Relaxed structures from a DFT study of SiH4 adsorbed on Si-terminated NiSi2(111) precovered with 15.6 Ni per nm²

They can include metastable forms and reference structures, such as a clean host or a free molecule. Learned potentials proposed many of the starting structures, and made any amorphous part.

A slab (H4Ni54Si73), relaxed in rev-vdW-DF2 with the first 54 atoms held:
131
Lattice="11.5344 0 0 -5.7672 9.9891 0 0 0 27.5" pbc="T T F"
Si 0 2.22 6
Si 3.845 2.22 6
Si 7.69 2.22 6
Si -1.922 5.55 6
Si 1.922 5.55 6
Si 5.767 5.55 6
Si -3.845 8.879 6
Si 0 8.879 6
Si 3.845 8.879 6
Ni 1.922 1.11 6.785
Ni 5.767 1.11 6.785
Ni 9.612 1.11 6.785
Ni 0 4.44 6.785
Ni 3.845 4.44 6.785
Ni 7.69 4.44 6.785
Ni -1.922 7.769 6.785
Ni 1.922 7.769 6.785
Ni 5.767 7.769 6.785
Si 0 0 7.57
Si 3.845 0 7.57
Si 7.69 0 7.57
Si -1.922 3.33 7.57
Si 1.922 3.33 7.57
Si 5.767 3.33 7.57
Si -3.845 6.659 7.57
Si 0 6.659 7.57
Si 3.845 6.659 7.57
Si 1.922 1.11 9.139
Si 5.767 1.11 9.139
Si 9.612 1.11 9.139
Si 0 4.44 9.139
Si 3.845 4.44 9.139
Si 7.69 4.44 9.139
Si -1.922 7.769 9.139
Si 1.922 7.769 9.139
Si 5.767 7.769 9.139
Ni 0 0 9.924
Ni 3.845 0 9.924
Ni 7.69 0 9.924
Ni -1.922 3.33 9.924
Ni 1.922 3.33 9.924
Ni 5.767 3.33 9.924
Ni -3.845 6.659 9.924
Ni 0 6.659 9.924
Ni 3.845 6.659 9.924
Si 0 2.22 10.709
Si 3.845 2.22 10.709
Si 7.69 2.22 10.709
Si -1.922 5.55 10.709
Si 1.922 5.55 10.709
Si 5.767 5.55 10.709
Si -3.845 8.879 10.709
Si 0 8.879 10.709
Si 3.845 8.879 10.709
Si -1.909 3.324 12.283
Si 1.935 3.322 12.284
Si 5.78 3.324 12.283
Si -3.832 6.652 12.298
Si 0.011 6.651 12.283
Si 3.858 6.651 12.283
Si -5.753 9.982 12.283
Si -1.911 9.981 12.284
Si 1.935 9.982 12.294
Ni 0.01 2.212 13.036
Ni 3.861 2.211 13.037
Ni 7.702 2.227 13.039
Ni -1.9 5.536 13.049
Ni 1.934 5.545 13.036
Ni 0 8.864 13.039
Ni 3.87 8.864 13.039
Ni 5.77 5.536 13.05
Ni -3.832 8.884 13.05
Si 5.798 1.092 13.911
Si 9.606 1.093 13.908
Si 7.703 4.452 13.94
Si -1.927 7.752 13.94
Si 1.934 7.783 13.908
Si 5.797 7.752 13.94
Si 1.933 1.112 13.956
Si 0.019 4.429 13.953
Si 3.849 4.429 13.956
Si -0.044 2.183 15.357
Si 3.911 2.182 15.359
Si 7.702 2.267 15.399
Si -1.882 5.527 15.415
Si 5.754 5.526 15.415
Si 1.932 5.606 15.357
Si -0.035 8.844 15.399
Si 3.908 8.843 15.396
Si -3.832 8.902 15.415
Ni 9.562 1.06 16.148
Ni 1.941 7.837 16.148
Ni 5.851 1.061 16.151
Ni 1.937 1.15 16.218
Ni 0.062 4.403 16.216
Ni 3.817 4.408 16.218
Ni 7.707 4.493 16.188
Ni -1.96 7.728 16.188
Ni 5.839 7.727 16.188
Si 1.937 3.322 17.443
Ni -0.071 2.165 17.545
Ni 3.941 2.165 17.547
Ni 1.934 5.638 17.545
Ni 7.705 2.268 17.624
Ni -0.034 8.842 17.624
Ni 3.902 8.847 17.621
Ni -1.829 5.496 17.652
Ni 5.703 5.493 17.652
Ni -3.829 8.963 17.652
Si -3.829 6.65 18.018
Si 1.937 9.981 17.99
Si 0.037 0.009 18.309
Si 3.838 0.01 18.319
Si -1.878 3.333 18.326
Si 5.755 3.331 18.322
Si 0.019 6.62 18.329
Si 3.855 6.622 18.307
Ni 5.808 1.086 18.706
Ni 9.599 1.087 18.704
Ni 7.704 4.465 18.727
Ni -1.938 7.744 18.727
Ni 5.808 7.746 18.724
Ni 1.936 7.792 18.704
Ni 1.935 1.347 18.807
Ni 0.226 4.309 18.807
Ni 3.645 4.31 18.807
Si 1.945 3.317 20.158
H 1.925 1.596 20.339
H 0.462 4.173 20.339
H 3.424 4.195 20.339
H 1.95 3.314 21.662

A slab (H4Ni54Si73), relaxed in rev-vdW-DF2 with the first 54 atoms held:
131
Lattice="11.5344 0 0 -5.7672 9.9891 0 0 0 27.5" pbc="T T F"
Si 0 2.22 6
Si 3.845 2.22 6
Si 7.69 2.22 6
Si -1.922 5.55 6
Si 1.922 5.55 6
Si 5.767 5.55 6
Si -3.845 8.879 6
Si 0 8.879 6
Si 3.845 8.879 6
Ni 1.922 1.11 6.785
Ni 5.767 1.11 6.785
Ni 9.612 1.11 6.785
Ni 0 4.44 6.785
Ni 3.845 4.44 6.785
Ni 7.69 4.44 6.785
Ni -1.922 7.769 6.785
Ni 1.922 7.769 6.785
Ni 5.767 7.769 6.785
Si 0 0 7.57
Si 3.845 0 7.57
Si 7.69 0 7.57
Si -1.922 3.33 7.57
Si 1.922 3.33 7.57
Si 5.767 3.33 7.57
Si -3.845 6.659 7.57
Si 0 6.659 7.57
Si 3.845 6.659 7.57
Si 1.922 1.11 9.139
Si 5.767 1.11 9.139
Si 9.612 1.11 9.139
Si 0 4.44 9.139
Si 3.845 4.44 9.139
Si 7.69 4.44 9.139
Si -1.922 7.769 9.139
Si 1.922 7.769 9.139
Si 5.767 7.769 9.139
Ni 0 0 9.924
Ni 3.845 0 9.924
Ni 7.69 0 9.924
Ni -1.922 3.33 9.924
Ni 1.922 3.33 9.924
Ni 5.767 3.33 9.924
Ni -3.845 6.659 9.924
Ni 0 6.659 9.924
Ni 3.845 6.659 9.924
Si 0 2.22 10.709
Si 3.845 2.22 10.709
Si 7.69 2.22 10.709
Si -1.922 5.55 10.709
Si 1.922 5.55 10.709
Si 5.767 5.55 10.709
Si -3.845 8.879 10.709
Si 0 8.879 10.709
Si 3.845 8.879 10.709
Si -1.913 3.324 12.28
Si 1.937 3.323 12.28
Si 5.78 3.32 12.292
Si -3.83 6.653 12.292
Si 0.013 6.656 12.288
Si 3.856 6.653 12.292
Si -5.755 9.979 12.28
Si -1.905 9.979 12.287
Si 1.932 9.98 12.288
Ni 0.012 2.213 13.025
Ni 3.855 2.208 13.042
Ni 7.704 2.209 13.042
Ni -1.906 5.542 13.042
Ni 1.932 5.541 13.043
Ni 5.78 5.542 13.046
Ni -3.83 8.876 13.042
Ni 0.013 8.872 13.047
Ni 3.856 8.875 13.043
Si 5.779 1.099 13.933
Si 9.618 1.099 13.947
Si 0.012 4.44 13.947
Si 3.852 4.428 13.931
Si 7.707 4.429 13.93
Si -1.906 7.765 13.933
Si 1.93 7.764 13.934
Si 5.781 7.768 13.931
Si 1.94 1.099 13.95
Si 0.011 2.213 15.318
Si 3.865 2.198 15.394
Si 7.696 2.2 15.393
Si 5.78 5.542 15.398
Si -1.903 5.554 15.393
Si 1.93 5.554 15.394
Si -3.816 8.871 15.394
Si 0.014 8.872 15.427
Si 3.844 8.869 15.394
Ni 1.937 1.101 16.216
Ni 5.786 1.093 16.177
Ni 9.632 1.098 16.213
Ni 0.019 4.428 16.213
Ni 3.849 4.419 16.171
Ni 7.721 4.42 16.17
Ni -1.898 7.761 16.177
Ni 1.933 7.762 16.179
Ni 5.786 7.775 16.171
Ni 0.014 2.211 17.485
Ni 3.862 2.172 17.617
Ni 7.699 2.175 17.614
Ni 5.78 5.541 17.614
Ni -1.879 5.563 17.614
Ni 1.907 5.563 17.617
Ni -3.796 8.887 17.617
Ni 3.826 8.884 17.617
Ni 0.01 8.873 17.666
Si 1.97 3.338 17.93
Si 9.595 3.339 17.927
Si 5.783 9.943 17.932
Si 5.782 3.319 18.174
Si -3.829 6.651 18.173
Si 3.859 6.651 18.186
Si 3.834 0.005 18.3
Si 7.727 0.004 18.283
Si 0.014 6.624 18.284
Ni 5.781 1.109 18.749
Ni 3.845 4.423 18.708
Ni 7.716 4.424 18.707
Ni -1.916 7.756 18.749
Ni 1.94 7.758 18.748
Ni 5.782 7.776 18.708
Ni 1.807 1.176 18.822
Ni 9.752 1.176 18.819
Ni 0.012 4.284 18.819
Si 0.01 2.213 20.032
H 1.511 1.349 20.331
H 10.052 1.323 20.328
H 0.024 3.95 20.327
H 0.004 2.219 21.537

A slab (H4Ni54Si73), relaxed in rev-vdW-DF2 with the first 54 atoms held:
131
Lattice="11.5344 0 0 -5.7672 9.9891 0 0 0 27.5" pbc="T T F"
Si 0 2.22 6
Si 3.845 2.22 6
Si 7.69 2.22 6
Si -1.922 5.55 6
Si 1.922 5.55 6
Si 5.767 5.55 6
Si -3.845 8.879 6
Si 0 8.879 6
Si 3.845 8.879 6
Ni 1.922 1.11 6.785
Ni 5.767 1.11 6.785
Ni 9.612 1.11 6.785
Ni 0 4.44 6.785
Ni 3.845 4.44 6.785
Ni 7.69 4.44 6.785
Ni -1.922 7.769 6.785
Ni 1.922 7.769 6.785
Ni 5.767 7.769 6.785
Si 0 0 7.57
Si 3.845 0 7.57
Si 7.69 0 7.57
Si -1.922 3.33 7.57
Si 1.922 3.33 7.57
Si 5.767 3.33 7.57
Si -3.845 6.659 7.57
Si 0 6.659 7.57
Si 3.845 6.659 7.57
Si 1.922 1.11 9.139
Si 5.767 1.11 9.139
Si 9.612 1.11 9.139
Si 0 4.44 9.139
Si 3.845 4.44 9.139
Si 7.69 4.44 9.139
Si -1.922 7.769 9.139
Si 1.922 7.769 9.139
Si 5.767 7.769 9.139
Ni 0 0 9.924
Ni 3.845 0 9.924
Ni 7.69 0 9.924
Ni -1.922 3.33 9.924
Ni 1.922 3.33 9.924
Ni 5.767 3.33 9.924
Ni -3.845 6.659 9.924
Ni 0 6.659 9.924
Ni 3.845 6.659 9.924
Si 0 2.22 10.709
Si 3.845 2.22 10.709
Si 7.69 2.22 10.709
Si -1.922 5.55 10.709
Si 1.922 5.55 10.709
Si 5.767 5.55 10.709
Si -3.845 8.879 10.709
Si 0 8.879 10.709
Si 3.845 8.879 10.709
Si -1.903 3.326 12.296
Si 1.935 3.323 12.283
Si 5.779 3.321 12.288
Si 3.854 6.649 12.292
Si -3.83 6.654 12.282
Si 0.014 6.652 12.283
Si -5.752 9.984 12.282
Si -1.91 9.982 12.285
Si 1.935 9.982 12.288
Ni 0.026 2.207 13.046
Ni 3.853 2.217 13.041
Ni 7.701 2.212 13.04
Ni 1.926 5.537 13.042
Ni 5.785 5.537 13.037
Ni -1.907 5.558 13.046
Ni -3.832 8.874 13.037
Ni 0.014 8.866 13.04
Ni 3.857 8.878 13.036
Si 5.771 1.098 13.919
Si 9.632 1.114 13.926
Si 0.001 4.426 13.935
Si 3.85 4.446 13.922
Si 7.717 4.433 13.926
Si 1.941 7.752 13.922
Si 5.773 7.757 13.908
Si 1.944 1.1 13.968
Si -1.909 7.773 13.97
Si 0.043 2.197 15.404
Si 7.691 2.206 15.389
Si 3.858 2.256 15.383
Si 1.896 5.522 15.408
Si 5.807 5.522 15.383
Si -1.904 5.574 15.404
Si 0.047 8.849 15.382
Si -3.859 8.859 15.363
Si 3.858 8.899 15.384
Ni 5.752 7.736 16.147
Ni 1.986 1.073 16.242
Ni 5.76 1.085 16.154
Ni 9.639 1.131 16.169
Ni -0.025 4.403 16.18
Ni 7.743 4.422 16.169
Ni 3.855 4.482 16.162
Ni 1.98 7.731 16.162
Ni -1.91 7.81 16.244
Ni 0.072 2.191 17.629
Ni 7.684 2.201 17.607
Ni 3.85 2.266 17.593
Ni 1.883 5.513 17.638
Ni 5.792 5.518 17.602
Ni -1.893 5.603 17.63
Ni -3.894 8.838 17.558
Ni 0.053 8.834 17.593
Ni 3.849 8.893 17.602
Si 3.881 0.004 17.779
Si -1.898 3.327 18.049
Si 3.836 6.637 18.039
Si 5.786 3.318 18.242
Si -3.831 6.64 18.171
Si -5.762 9.984 18.186
Si 1.937 9.983 18.225
Si 1.941 3.285 18.32
Si -0.015 6.673 18.329
Ni 5.746 1.079 18.689
Ni 9.629 1.126 18.718
Ni -0.01 4.417 18.738
Ni 3.855 4.448 18.727
Ni 7.726 4.424 18.718
Ni 5.745 7.739 18.691
Ni 1.95 7.752 18.727
Ni 2.021 0.972 18.832
Ni -1.98 7.9 18.833
H 2.017 1 20.357
H -1.996 7.867 20.359
Si -2.897 9.413 20.421
H 3.905 0.012 21.328
H -3.974 8.8 21.256
